Computed values

1. Zr2TaRu5Si2 (P4/mbm): r2SCAN meta-GGA ω_p 2.59 eV, √⟨v_F²⟩ 3.06 ×10⁵ m/s, product of resistivity and mean free path 24.0 ×10⁻¹⁶ Ω m², lowest Drude plasma frequency 0.63 eV, ω_p,max 4.40 eV, resistivity scaling figure of merit ρλ for the best axis 8.50 ×10⁻¹⁶ Ω m²
2. SrYIr4 (F-43m): r2SCAN meta-GGA ω_p 3.40 eV, √⟨v_F²⟩ 2.86 ×10⁵ m/s, product of resistivity and mean free path 13.7 ×10⁻¹⁶ Ω m²
3. Ti2FeRu2Rh3B2 (Pbam): r2SCAN meta-GGA ω_p 2.23 eV, √⟨v_F²⟩ 2.88 ×10⁵ m/s, product of resistivity and mean free path 31.0 ×10⁻¹⁶ Ω m², lowest Drude plasma frequency 1.44 eV, ω_p,max 3.22 eV, resistivity scaling figure of merit ρλ for the best axis 16.1 ×10⁻¹⁶ Ω m²
4. Sc12Co6Bi (Im-3): r2SCAN meta-GGA ω_p 2.10 eV, √⟨v_F²⟩ 2.91 ×10⁵ m/s, product of resistivity and mean free path 35.7 ×10⁻¹⁶ Ω m²